## gaseous RuOI, name: iodooxoruthenium
r2SCAN-D4//ωB97X-D3(BJ) results
remark: not checked against measurements; a ground state's spin is unsure; lacks the spin-orbit correction
ionization energy without geometry relaxation: 8.90 eV

## SiH4 adsorbed on bare rutile SnO2(110), coverage 0.78 per nm², intact
r2SCAN+rVV10 results
remark: at best metastable, as a reacted form is lower in r2SCAN+rVV10
deformation energy of the surface: 0.07 eV
molecular deformation energy on adsorption: 0.09 eV
interaction term of the adsorption energy, with adsorbate and surface in their deformed geometries: -0.79 eV
non-local van der Waals contribution to the adsorption energy: -0.19 eV
ΔZPVE upon adsorption: 0.05 eV
highest harmonic wavenumber of the adsorbate: 2301 cm⁻¹

## O-precovered Ru(0001) (0.25 ML, hcp sites, 2×2), Cl atom (in Cl3Ti; bonded to Ti) of reacted TiCl4 (split into Cl3Ti (on O and Ru) and Cl (on Ru)), adsorption density 0.99 nm⁻²
PBEsol ΔSCF on r2SCAN+rVV10 geometries results
remark: its lab check passed, but had no case like this; other products may be lower
binding energy Eb of the chlorine 2p3/2 level with respect to the Fermi energy after calibration to one experimental line: 198.13 eV

## initially bare InP(110), after adsorbing 12.2 H per nm², 1.47 nm² cell
HSE06//r2SCAN+rVV10 results
remark: a rebuilt layer, which a real surface needn't reach; r2SCAN+rVV10 missed its lab check on level shifts
vacuum level shift relative to the unmodified surface, referenced to the electrostatic potential deep in the slab: -0.46 eV

## CH2C/Pt(111) adsorption system
rev-vdW-DF2 results
remark: this method missed its lab check
formation energy with CH4(g) and H2(g) as reference states: 1.59 eV

## reduced-density amorphous InGaZnO4 (ρ = 5.53 g cm⁻³), O atom (bonded to 1 In, 1 Ga and 1 Zn; 3.35 Å from the defect) at interstitial H (charge +1; as a hydroxyl; nearest metals In at 2.6 Å, Ga at 2.6 Å, In at 3.0 Å, Ga at 3.0 Å and Zn at 3.5 Å)
DFT-r2SCAN results
remark: such values missed their lab check; a learned potential made the glass; includes a lasting rearrangement of the glass
¹⁷O quadrupole coupling constant (C_Q): 3.36 MHz
asymmetry parameter of the nuclear quadrupole interaction: 0.86

## gas-phase dissociation SiF3(OSiMe3) → SiF3 + OSiMe3
ωB97M-V//ωB97X-D3(BJ) results
remark: not checked against measurements
D_0: 6.30 eV

## TiN(100) (clean surface), reaction RuO4 → RuO3* + O* at a full inhibitor layer of acetylacetone (enol) (bound by Hacac → C5H7O2* + ½ H2; 3.4 per nm²), in-plane cell area 1.78 nm², pressure of the gas 10 Pa
transition-state theory on r2SCAN+rVV10 results
remark: not checked against measurements; each molecule is taken to wait as the bound ion; from a constrained structure, not a true saddle; its electronic state is in doubt; the adsorbed precursor is ionized, so this holds only at about one per cell; the rate leaves out the wait in a deeper state, so may be far too fast; the top may be a constrained point on the way into the layer; with estimated vibrations
activation energy for reaction out of the adsorbed state from the Arrhenius equation at 250 °C: 0.81 eV
log10 of the prefactor of the reaction from the adsorbed state in s⁻¹ at 250 °C: 12.1
base-10 logarithm of the unimolecular rate constant from the adsorbed state in s⁻¹ at 250 °C: 4.3